DFT (PBEsol) predicts that Au substituting for Cu (site 1 of 2) in Cu6ZnGa [P-6m2] (1 in 18) has a DOS near E<sub>F</sub> (about ±0.4 eV) of 0.293 states/eV per atom.
SevenNet-l3i5 (machine-learned potential) predicts that Nb<sub>2</sub>MoCo [Fm-3m, #225] has a mean atomic volume of 15.6 Å³/atom.
DFT (PBEsol) predicts that the (11-20) surface of LaSnSbO6 [P312] (10.7 Å film) has a surface energy σ of 1.27 J m-2.
DFT (r2SCAN) predicts that zinc indium selenide [P-42m, #111] has a direction-averaged hole mass m<sub>h</sub> (harmonic mean) of 0.339 m_e, a modulus of rigidity (Hill average) of 21.51 GPa, an isotropic Young's modulus in the Voigt–Reuss–Hill (VRH) scheme of 54.83 GPa, an elastic constant C<sub>11</sub> of 57.95 GPa, an elastic constant C<sub>12</sub> of 32.28 GPa and an elastic constant C<sub>13</sub> of 32.04 GPa.
MS1 gives CaCuBN [P4/nmm] a DOS near E<sub>F</sub> (about ±0.4 eV) of 0.250 states/eV per atom.
PET-OMAD-S (machine-learned potential) gives a neutral Al vacancy in La5Ru3Al2 [I213] (40-atom cell, from the pure elements) a defect formation energy of 1.91 eV.
HSE12s gives rubidium aluminate(110) [I-42d, #122] (4.0 Å film) a conduction band minimum below the vacuum level of 1.56 eV.
r²SCAN+D3(BJ) predicts that In<sub>5</sub>Ga<sub>3</sub>Te<sub>2</sub>Se<sub>6</sub> [P3m1, #156] has a calculated widest DOS gap near the Fermi level E<sub>F</sub> of 0.414 eV and a calculated energy gap between occupied and unoccupied states of 0.414 eV.
EAM (force field) predicts that Zr<sub>5</sub>Ta<sub>3</sub>Co<sub>2</sub>Ni<sub>2</sub> [Cm, #8] has a mean atomic volume of 17.0 Å³/atom.
DFT (r2SCAN) gives a neutral missing Pt atom in CoPtF<sub>6</sub> [P-31c, #163] (48-atom cell) a calculated widest DOS gap near the Fermi level E<sub>F</sub> of 0.950 eV and a calculated energy gap between occupied and unoccupied states of 0.183 eV.
DFT (r2SCAN) predicts that La<sub>2</sub>Au<sub>3</sub>GaAl<sub>4</sub> [P-4m2, #115] has a DOS near E<sub>F</sub> (about ±0.4 eV) of 0.419 states/eV per atom.
HLE17 gives HfTaC<sub>2</sub> [P4/nmm, #129] a DOS near E<sub>F</sub> (about ±0.2 eV) of 0.295 states/eV per atom.
vdW-DF-C09 predicts that Li<sub>2</sub>TlCl<sub>3</sub> [Immm, #71] has an aggregate shear-wave velocity V<sub>S</sub> of 1.892 km/s and a Debye characteristic temperature from elastic data of 223.4 K.
DFT (r2SCAN) predicts that Zr<sub>3</sub>Te<sub>2</sub>Se [R32, #155] has a mean atomic volume of 22.9 Å³/atom.
DFT (r2SCAN) predicts that Hf3ZrO8 [Pm] has an onset energy of strong light absorption (abs. coeff. 10/μm) of 5.466 eV, a reflectivity R(λ = 589 nm) of 16.27 %, an optical constant n at 589 nm of 2.352, an extinction coefficient k at 589 nm of 0.000, an optical constant n at 193 nm of 3.261 and an extinction coefficient k at 193 nm of 0.769.
r²SCAN+D3(BJ)-ATM+SOC predicts that a neutral missing Sr atom (13-fold site) in Sr<sub>4</sub>ZnIn [P4/mmm, #123] (24-atom cell, from the pure elements) (remark: doubtful: it includes the strain energy of another functional's geometry) has a defect formation energy of 1.66 eV.